Calculated properties

| Formula | Symmetry | Method | Heat of formation [eV/atom] |
|---|---|---|---|
| Li$_{5}$Cd$_{2}$ | R$\bar{3}$m | PET-OMat-S (machine-learned potential) | -0.20 |